CaLa2S4 [I-42d]
functional: HSE06
calculated direct band gap: 3.09 eV
calculated E_g^SOC: 3.03 eV
experiment: CaLa2S4 (Th3P4 type, I-43d): band gap 2.7 eV (powder)

RhPd7 [R-3m]
functional: r2SCAN
average energy of a set of vacancies: 1.23 eV

wolframite indium tantalate [P2/c]
functional: r2SCAN
r2SCAN electronic dielectric constant: 4.49

Zr2SnN [P63/mmc]
functional: r2SCAN
bulk modulus: 149 GPa

orthorhombic Zr3SiC [Cmcm]
functional: r2SCAN
calculated band gap E_g: 0.0 eV

ThFe2Si2 [I4/mmm]
functional: r2SCAN
ρ: 8.08 g/cm3
E_compound − E_competing phases: -40 meV per atom
cohesion energy: 5.46 eV/atom
total DOS at the Fermi energy: 0.48 per eV per atom

ScIrGe [Pnma]
functional: r2SCAN
ρ: 10.30 g/cm3
E_compound − E_competing phases: -68 meV per atom
cohesion energy: 6.03 eV/atom
total DOS at the Fermi energy: 0.24 per eV per atom

orthorhombic BaIrIn2 intermetallic [Cmcm]
functional: r2SCAN
calculated band gap E_g: 0.0 eV

Ta2VIr [Fm-3m]
functional: r2SCAN
magnetic moment: 0.0 μB per atom

(10-2) monoclinic rubidium copper oxide Rb3CuO2 surface [P21/c]
functional: r2SCAN
electron affinity E_ea calculated with a semilocal XC functional: -0.45 eV
ionisation potential from a semi-local functional: 1.43 eV

K2PbTe2 [Cmc21], neutral K vacancy, K-rich
functional: r2SCAN+rVV10
defect formation enthalpy ΔH_f: 2.1 eV

orthorhombic vanadium rhodium silicide V2Rh5Si [Pbam]
functional: r2SCAN
transport spin polarization (negative if minority spins dominate): 0.00 %
minimum directional plasma frequency: 1.56 eV
largest principal plasma frequency: 1.90 eV
ρλ: 25.5 10⁻¹⁶ Ω m²
ρ × λ (best axis): 22.6 10⁻¹⁶ Ω m²
resistivity scaling figure of merit ρ_0 × λ (worst axis): 31.4 10⁻¹⁶ Ω m²